Task: estimate the B2GP-PLYP-D3(BJ)//ωB97X-D3(BJ) result for H⁻ formation from gaseous AlH₂I by electron-induced ion-pair dissociation, leaving AlHI⁺ (remark: not checked against measurements).
Answer: thermochemical threshold at 0 K 9.96 eV

Task: estimate the r2SCAN-D4//ωB97X-D3(BJ) result for the gas-phase dissociative ionization e⁻ + RuF3(OH) → RuF3⁺ + OH + 2 e⁻ (remark: not checked against measurements; a ground state's spin is unsure).
Answer: thermochemical threshold at 0 K 13.47 eV

Q: What does PBE0-D3(BJ)//ωB97X-D3(BJ) give for the gas-phase dissociative electron attachment e⁻ + FeMe2 → FeMe + CH3⁻ (remark: not checked against measurements)?
A: The thermochemical threshold at 0 K is 2.64 eV.

Q: What does PBE0-D3(BJ)//ωB97X-D3(BJ) give for the gas-phase dissociative ionization e⁻ + SbEt2 → SbEt⁺ + C2H5 + 2 e⁻ (remark: not checked against measurements)?
A: The thermochemical threshold at 0 K is 9.91 eV.

Q: What does B2GP-PLYP-D3(BJ)//ωB97X-D3(BJ) give for the gas-phase dissociative ionization e⁻ + Nb(NtBu)H2 → NbH2⁺ (rearranged) + NtBu + 2 e⁻ (remark: not checked against measurements)?
A: The thermochemical threshold at 0 K is 13.07 eV.

Task: estimate the r2SCAN-D4//ωB97X-D3(BJ) result for the gas-phase dissociative ionization e⁻ + LaCl2(OMe) → LaCl2 + OCH3⁺ (rearranged) + 2 e⁻ (remark: not checked against measurements).
Answer: thermochemical threshold at 0 K 12.18 eV

Q: What does PBE0-D3(BJ)//ωB97X-D3(BJ) give for the gas-phase dissociative ionization e⁻ + SiH2=NH → SiH2⁺ + NH + 2 e⁻ (parent molecule: silanimine) (remark: not checked against measurements)?
A: The thermochemical threshold at 0 K is 13.52 eV.

Task: estimate the ωB97M-V//ωB97X-D3(BJ) result for the gas-phase ion-pair formation e⁻ + GaCl2(OH2) → GaCl2⁻ + H2O⁺ + e⁻ (remark: not checked against measurements).
Answer: thermochemical threshold at 0 K 9.96 eV

Task: estimate the B2GP-PLYP-D3(BJ)//ωB97X-D3(BJ) result for the gas-phase dissociative ionization e⁻ + SbHMe → SbH⁺ + CH3 + 2 e⁻ (remark: not checked against measurements).
Answer: thermochemical threshold at 0 K 10.73 eV

Task: estimate the ωB97M-V//ωB97X-D3(BJ) result for H⁻ formation from gaseous NbH₂ by electron-induced ion-pair dissociation, leaving NbH⁺ (remark: not checked against measurements).
Answer: thermochemical threshold at 0 K 8.91 eV

Task: estimate the PBE0-D3(BJ)//ωB97X-D3(BJ) result for I⁻ formation from gaseous SiF₂ClI by electron-induced ion-pair dissociation, leaving SiF₂Cl⁺ (remark: not checked against measurements).
Answer: thermochemical threshold at 0 K 8.96 eV

Task: estimate the PBE0-D3(BJ)//ωB97X-D3(BJ) result for dissociative electron attachment to gas-phase RuH(CO)₄ producing RuH(CO)₃⁻ and CO (remark: not checked against measurements).
Answer: thermochemical threshold at 0 K -0.67 eV

Task: estimate the CCSD(T)//ωB97X-D3(BJ) result for the gas-phase dissociative electron attachment e⁻ + B(SMe)3 → B(SMe)2 + SMe⁻ (remark: not checked against measurements).
Answer: thermochemical threshold at 0 K 2.43 eV

Task: estimate the ωB97M-V//ωB97X-D3(BJ) result for dissociative electron capture by gaseous AlHCl₂ to give AlHCl + Cl⁻ (remark: not checked against measurements).
Answer: thermochemical threshold at 0 K 1.53 eV

Q: What does ωB97M-V//ωB97X-D3(BJ) give for the gas-phase dissociative ionization e⁻ + BCl3(py) → BCl2(py) + Cl⁺ + 2 e⁻ (py: pyridine) (remark: not checked against measurements)?
A: The thermochemical threshold at 0 K is 16.71 eV.

Q: What does PBE0-D3(BJ)//ωB97X-D3(BJ) give for dissociative attachment of an electron to an isolated N(OH) molecule yielding OH⁻ and atomic N (remark: not checked against measurements)?
A: The thermochemical threshold at 0 K is 1.69 eV.

Task: estimate the r2SCAN-D4//ωB97X-D3(BJ) result for H-atom loss on electron ionization of gaseous CH₂FCl (products: CHFCl⁺ + H + 2 e⁻).
Answer: thermochemical threshold at 0 K 12.47 eV

Q: What does PBE0-D3(BJ)//ωB97X-D3(BJ) give for the gas-phase ion-pair formation e⁻ + MoO2Cl(NMe2) → MoO2(NMe2)⁺ + Cl⁻ + e⁻ (remark: not checked against measurements)?
A: The thermochemical threshold at 0 K is 8.79 eV.

Q: What does PBE0-D3(BJ)//ωB97X-D3(BJ) give for the gas-phase ion-pair formation e⁻ + InCl2(OEt) → InCl2⁻ + OEt⁺ (rearranged) + e⁻ (remark: not checked against measurements)?
A: The thermochemical threshold at 0 K is 5.86 eV.

Q: What does CCSD(T)//ωB97X-D3(BJ) give for H-atom loss on electron ionization of gaseous SiHFBrI (products: SiFBrI⁺ + H + 2 e⁻) (remark: not checked against measurements)?
A: The thermochemical threshold at 0 K is 11.52 eV.

Task: estimate the CCSD(T)//ωB97X-D3(BJ) result for the gas-phase dissociative ionization e⁻ + SiMe3(nPr) → SiMe2(nPr)⁺ + CH3 + 2 e⁻ (remark: not checked against measurements).
Answer: thermochemical threshold at 0 K 10.02 eV

Q: What does CCSD(T)//ωB97X-D3(BJ) give for the gas-phase dissociative ionization e⁻ + GaMe(nPr) → GaMe⁺ + nPr + 2 e⁻ (remark: not checked against measurements)?
A: The thermochemical threshold at 0 K is 9.11 eV.

Task: estimate the B2GP-PLYP-D3(BJ)//ωB97X-D3(BJ) result for the gas-phase ion-pair formation e⁻ + MoCl3(NMe2) → MoCl2(NMe2)⁺ + Cl⁻ + e⁻ (remark: not checked against measurements; spin-contaminated).
Answer: thermochemical threshold at 0 K 7.67 eV

Task: estimate the r2SCAN-D4//ωB97X-D3(BJ) result for the gas-phase reaction e + SnO(OH)₂ → Sn(OH)₂ + O⁺ + 2e (remark: not checked against measurements).
Answer: thermochemical threshold at 0 K 16.22 eV

Q: What does r2SCAN-D4//ωB97X-D3(BJ) give for the gas-phase dissociative electron attachment e⁻ + SiCl2(NHtBu) → SiCl2 + NHtBu⁻ (remark: not checked against measurements)?
A: The thermochemical threshold at 0 K is 2.01 eV.

Task: estimate the r2SCAN-D4//ωB97X-D3(BJ) result for the Zn⁺ + Br⁻ ion-pair channel in gas-phase electron–ZnBr collisions (remark: not checked against measurements).
Answer: thermochemical threshold at 0 K 7.98 eV

Task: estimate the r2SCAN-D4//ωB97X-D3(BJ) result for the gas-phase ion-pair formation e⁻ + Co(NMe2) → Co⁺ + NMe2⁻ + e⁻ (remark: not checked against measurements; a ground state's spin is unsure).
Answer: thermochemical threshold at 0 K 9.86 eV

Task: estimate the PBE0-D3(BJ)//ωB97X-D3(BJ) result for the gas-phase ion-pair formation e⁻ + AsCl2(OEt) → AsCl(OEt)⁺ + Cl⁻ + e⁻ (remark: not checked against measurements).
Answer: thermochemical threshold at 0 K 7.53 eV

Task: estimate the B2GP-PLYP-D3(BJ)//ωB97X-D3(BJ) result for the gas-phase dissociative electron attachment e⁻ + HfCp2(OMe) → HfCp2 + OCH3⁻ (remark: not checked against measurements; a ground state's spin is unsure).
Answer: thermochemical threshold at 0 K 3.65 eV

Task: estimate the B2GP-PLYP-D3(BJ)//ωB97X-D3(BJ) result for the gas-phase dissociative ionization e⁻ + RhCp(chd) → Rh(chd)⁺ + Cp + 2 e⁻ (chd: 1,3-cyclohexadiene) (remark: not checked against measurements).
Answer: thermochemical threshold at 0 K 10.56 eV

Task: estimate the ωB97M-V//ωB97X-D3(BJ) result for the gas-phase dissociative electron attachment e⁻ + NiBr → Ni⁻ + Br (remark: not checked against measurements; includes a large, rough spin-orbit shift).
Answer: thermochemical threshold at 0 K 2.39 eV

Q: What does ωB97M-V//ωB97X-D3(BJ) give for the gas-phase dissociative electron attachment e⁻ + aniline → Ph + NH2⁻ (remark: not checked against measurements)?
A: The thermochemical threshold at 0 K is 3.81 eV.